{"formula": "rhombohedral SrCaU2O8", "sg": "#166", "xc": "HSE06 hybrid DFT", "theoretical least direct gap [eV]": 4.01}
{"formula": "rhombohedral Cu2ZnMo2O8", "sg": "#146", "xc": "r2SCAN meta-GGA", "density [g/cm³]": 4.49, "cohesive energy [eV/atom]": 4.94}
{"formula": "Ti3Co4Be7Si", "sg": "Fm-3m", "xc": "r2SCAN meta-GGA", "magnetic moment [μB per atom]": 0.00}
{"formula": "tetragonal MgCdZn2S4", "sg": "#82", "xc": "r2SCAN meta-GGA", "density [g/cm³]": 3.79, "energy above competing phases [meV/atom]": 17, "cohesive energy [eV/atom]": 3.29}